Calculated properties

HLE17 run on tetragonal LaSeF finished: directional harmonic mean hole mass ⟨1/mh*⟩⁻¹ = 1.616 m₀
TASK run on CaPbP2 in I-42d finished: directional harmonic mean hole mass ⟨1/mh*⟩⁻¹ = 0.814 m₀
r2SCAN meta-GGA run on BaSrTi2O6 in No. 25, 2 + 2 superlattice (remark: doubtful) finished: directional harmonic mean hole mass ⟨1/mh*⟩⁻¹ = 1.325 m₀
EV93 run on alpha-PtO2 in No. 164 finished: directional harmonic mean hole mass ⟨1/mh*⟩⁻¹ = 2.454 m₀
BLYP+D3(BJ) run on K2ZnCdF6 in No. 123, 1 + 1 superlattice (remark: doubtful) finished: directional harmonic mean hole mass ⟨1/mh*⟩⁻¹ = 0.899 m₀
HSE06 hybrid DFT run on BaCaO4 in No. 65, 1 + 1 superlattice (remark: doubtful: two programs disagree under PBEsol) finished: directional harmonic mean hole mass ⟨1/mh*⟩⁻¹ = 2.398 m₀
mTASK run on MgZnS2 in No. 156, 1 + 1 superlattice finished: directional harmonic mean hole mass ⟨1/mh*⟩⁻¹ = 0.628 m₀
mBJ run on CdSiAsP in I212121, 1 + 1 superlattice finished: directional harmonic mean hole mass ⟨1/mh*⟩⁻¹ = 0.331 m₀